## Cd4Zn2Se2Te3S (space group P1), -1% biaxial strain in the (100) plane
Stillinger-Weber (force field) results
remark: without LO-TO splitting
highest phonon wavenumber at q = 0 (without LO–TO splitting): 401 cm-1

## CdPb3S4 (space group R3m, No. 160), under an applied pressure of 0.5 GPa
DFT (PBEsol) results
remark: without LO-TO splitting
highest phonon wavenumber at q = 0 (without LO–TO splitting): 284 cm-1

## Ba2CaF6 (space group Immm, No. 71)
SevenNet-0 (machine-learned potential) results
remark: without LO-TO splitting
highest phonon wavenumber at q = 0 (without LO–TO splitting): 313 cm-1

## Sn3Ge5 (space group Cm), +3% biaxial strain in the (001) plane
DFT (PBEsol) results
remark: without LO-TO splitting
highest phonon wavenumber at q = 0 (without LO–TO splitting): 242 cm-1

## Ta5Fe (space group P4/mmm, No. 123), (100) in-plane biaxial strain of +1.2%
PET-OMat-S (machine-learned potential) results
remark: without LO-TO splitting
highest phonon wavenumber at q = 0 (without LO–TO splitting): 213 cm-1

## BaCuIn (space group P-6m2, No. 187)
PET-MAD-S 1.6 (machine-learned potential) results
remark: without LO-TO splitting
highest phonon wavenumber at q = 0 (without LO–TO splitting): 149 cm-1

## Sr4PtPd (space group C2/m, No. 12)
r2SCAN meta-GGA results
remark: without LO-TO splitting
highest phonon wavenumber at q = 0 (without LO–TO splitting): 130 cm-1

## SrPb2O2I2 (space group C2/m, No. 12), (001) in-plane biaxial strain of +1%
r2SCAN+rVV10 results
remark: without LO-TO splitting
highest phonon wavenumber at q = 0 (without LO–TO splitting): 418 cm-1

## Cr2Mn (space group Cmcm, No. 63), +1.6% biaxial (010) strain at constant perpendicular cell length
CHGNet 0.3.0 (machine-learned potential) results
remark: without LO-TO splitting
highest phonon wavenumber at q = 0 (without LO–TO splitting): 187 cm-1

## TiSiC2 (space group P3m1, No. 156)
DFT (PBEsol) results
remark: without LO-TO splitting
highest phonon wavenumber at q = 0 (without LO–TO splitting): 722 cm-1

## NbMoN (space group P4/nmm, No. 129), (001) in-plane biaxial strain of -1%
HSE06 hybrid DFT results
remark: without LO-TO splitting
highest phonon wavenumber at q = 0 (without LO–TO splitting): 599 cm-1

## ordered Cd0.25Zn0.75S0.75Te0.25 (space group P3m1, No. 156)
MACE-MPA-0 (machine-learned potential) results
remark: without LO-TO splitting
highest phonon wavenumber at q = 0 (without LO–TO splitting): 295 cm-1

## ordered K0.5Rb0.5HF2 (space group I422, No. 97)
DFT (PBEsol) results
remark: without LO-TO splitting
highest phonon wavenumber at q = 0 (without LO–TO splitting): 1646 cm-1

## LiScSeTe (space group R3m, No. 160)
DFT (PBEsol) results
remark: without LO-TO splitting
highest phonon wavenumber at q = 0 (without LO–TO splitting): 291 cm-1

## Ta2W2Mo (space group C2/m, No. 12)
r2SCAN meta-GGA results
remark: without LO-TO splitting
highest phonon wavenumber at q = 0 (without LO–TO splitting): 229 cm-1

## Ti3Zn2Sn (space group P4/mmm)
r2SCAN meta-GGA results
remark: without LO-TO splitting
highest phonon wavenumber at q = 0 (without LO–TO splitting): 237 cm-1